DFT results

With DFT-r2SCAN, we obtain for the silicon(111)–ZrRu$_{2}$ interface an interface energy of -0.58 J m⁻².
With r²SCAN with hybrid band edges, we obtain for Ge$_{0.9}$Zr$_{0.1}$O$_{2}$ on a 4H-SiC substrate (remark: a learned potential made the glass) a valence-edge offset (barrier for holes) of 3.153 eV.
With DFT-r2SCAN, we obtain for the AlGaN$_{2}$(10-10)–MoNi$_{3}$ interface an interface energy of 1.97 J m⁻².
With r²SCAN+rVV10, we obtain for molybdenum diselenide monolayer/PdBi$_{2}$ a rigid work of separation of 0.366 J m⁻², an interface distance d of 3.465 Å, a WF of the contact of 3.813 eV and a vacuum level shift on adding the 2D layer of 0.428 eV.
Calculations on a copper(I) iodide (100) (F-43m)/magnesium germanium arsenide (001) (I-42d) junction with r²SCAN+rVV10 with dielectric-dependent hybrid r²SCAN band edges (remark: not checked against measurements) yield a valence band offset E$_{v}$(film) − E$_{v}$(substrate) of 0.34 eV and a conduction band offset E$_{c}$(film) − E$_{c}$(substrate) of 1.59 eV.
With DFT-r2SCAN, we obtain for the silicon(001)–La$_{5}$Si$_{3}$ interface, with interfacial Sc an interface energy of -0.10 J m⁻².
With r²SCAN+rVV10 with dielectric-dependent hybrid r²SCAN band edges, we obtain for I-42d ZnSnAs2(110) on I-42d ZnSnP2(110) (remark: not checked against measurements) a valence band offset E$_{v}$(film) − E$_{v}$(substrate) of 0.45 eV and a conduction band offset E$_{c}$(film) − E$_{c}$(substrate) of -0.71 eV.
With r²SCAN+rVV10, we obtain for the Pt$_{2}$Te$_{3}$(0001) (R-3m)/copper aluminum oxide (01-12) (R-3m) interface (remark: this method failed a lab check: work of separation) a W$_{sep}$ of 0.42 J m⁻².
With r²SCAN+rVV10, we obtain for R-3m Bi(0001) on Fm-3m ScN(100) a shortest nearest-neighbor distance across the interface of 3.17 Å and a potential step due to the interface dipole of 0.42 eV.
With r²SCAN+rVV10, we obtain for the zinc sulfide (110) (F-43m)/zinc telluride (110) (F-43m) interface a W$_{sep}$ of 0.17 J m⁻², a shortest nearest-neighbor distance across the interface of 3.53 Å and a potential step due to the interface dipole of 0.03 eV.
Calculations on Sn$_{0.8}$La$_{0.2}$O$_{1.9}$ on a 4H-SiC substrate with r²SCAN with hybrid band edges (remark: a learned potential made the glass) yield a valence-edge offset (barrier for holes) of 1.959 eV.
With r²SCAN+rVV10 with HSE06 band edges, we obtain for a boron subarsenide (10-11) (R-3m)/AlInAs$_{2}$(112) (P-4m2) [zincblende (110)] junction a valence band offset E$_{v}$(film) − E$_{v}$(substrate) of -0.63 eV and a conduction band offset E$_{c}$(film) − E$_{c}$(substrate) of 1.37 eV.
Calculations on amorphous SiO$_{2}$/largely crystalline HfO$_{2}$ with an oxide layer whose cations are 75% Y and 25% B with r²SCAN with HSE06's opening (remark: a learned potential made the glass) yield a calculated slab band gap of 5.013 eV.
With DFT-r2SCAN, we obtain for crystalline MoV on a hafnium oxide substrate, interfacial oxygen 2 nm⁻² (remark: a learned potential made the glass) a vacuum work function of the separated metal slab of 4.806 eV and an unrelaxed work of adhesion of 2.901 J m⁻².
With r²SCAN+rVV10 with HSE06 band edges, we obtain for indium monoselenide monolayer/titanium(0001) (remark: the sheet didn't stay whole; this method failed a lab check: a barrier's change between two contacts, against spectra) an n-type SBH of 1.032 eV and a p-type SBH of 1.38 eV.
With r²SCAN+rVV10, we obtain for monolayer SnS2 on Ti(11-20) (remark: the sheet didn't stay whole) a rigid work of separation of 10.476 J m⁻², an interface distance d of 0.743 Å, a WF of the contact of 3.269 eV and a vacuum level shift on adding the 2D layer of 1.895 eV.